DFT results

Within DFT (PBEsol), In2NAs (R3m, No. 160) is found to have an E_f of 0.1 eV/atom.
Within DFT (PBEsol), MoSi2-type Hf2Cu (I4/mmm, No. 139) (remark: doubtful: it includes the strain energy of another functional's geometry) is found to have an E_f of -0.2 eV/atom.
Within MACE-MPA-0 (machine-learned potential), ordered Hf0.5Zr0.5Zn (P4mm, No. 99) is found to have an E_f of -0.2 eV/atom.
Within PBE+D3, Ba2ZnPBi (Ima2, No. 46) (remark: doubtful: it includes the strain energy of another functional's geometry) is found to have an E_f of -0.8 eV/atom.
BiSbTe3 (R3m, No. 160) was studied in vdW-DF (remark: doubtful: it includes the strain energy of another functional's geometry), where its E_f equals -0.1 eV/atom.
Within DFT (PBE), ordered Ge1.5SnSi0.5N4 (Pm, No. 6) is found to have an E_f of 0.0 eV/atom.
SnPb2Se2Te (Immm, No. 71) was studied in DFT (PBEsol), where its E_f equals -0.4 eV/atom.
NaKHCl (I-4m2, No. 119) was studied in RPBE, where its E_f equals -0.9 eV/atom.
Within DFT-LDA, ordered HfSe1.5S0.5 (P-3m1, No. 164) (remark: doubtful: it includes the strain energy of another functional's geometry) is found to have an E_f of -1.5 eV/atom.
ordered Hf0.5Ti0.5Ge0.5Si0.5O4 (Pm, No. 6) was studied in DFT (PBEsol), where its E_f equals -2.7 eV/atom.
Within DFT (PBEsol), BaSrMn2O6 (P-6m2) (remark: not the ground state) is found to have an E_f of -2.3 eV/atom.
Within DFT (PBE), ordered Hf0.5Zr0.5Ge0.5Si0.5O4 (I-4, No. 82) (remark: doubtful: it includes the strain energy of another functional's geometry) is found to have an E_f of -2.8 eV/atom.